Simulation summary

According to ωB97M-V/SMD//B3LYP-D4 with no outer waters, the dication [Co(C3H4N2)(H2O)5]²⁺ in water (octahedral, quartet, ligand bound by 1 ring N, protonated at ring N; ligand, in any protonation state: pyrazole) has a WBI(Co–N_ring) of 0.23, a minimum cobalt–water Wiberg bond index of 0.14 and a maximum Co–OH₂ Wiberg bond index of 0.16.
At the ωB97M-V/SMD//B3LYP-D4 with no outer waters level, aqueous [Co(C2H4N4)(H2O)5]²⁺ (octahedral, quartet, ligand bound by 1 ring N, protonated at ring N; ligand, in any protonation state: 3-amino-1,2,4-triazole) shows a WBI(Co–N_ring) of 0.23, a minimum cobalt–water Wiberg bond index of 0.14 and a maximum Co–OH₂ Wiberg bond index of 0.16.
According to ωB97M-V/SMD//B3LYP-D4 with no outer waters, the dication [Co(C3H4N2)2(H2O)4]²⁺ in water (octahedral, quartet, ligand bound by 2 ring N, protonated at ring N ×2; ligand, in any protonation state: imidazole) has a WBI(Co–N_ring) of 0.23, a minimum cobalt–water Wiberg bond index of 0.13 and a maximum Co–OH₂ Wiberg bond index of 0.15.
At the ωB97M-V/SMD//B3LYP-D4 with no outer waters level, aqueous [Co(C2H2N3)(H2O)5]⁺ (octahedral, quartet, ligand bound by 1 ring N; ligand, in any protonation state: 1,2,3-triazole) shows a WBI(Co–N_ring) of 0.25 and a Co–OH₂ bond order (Wiberg) of 0.15.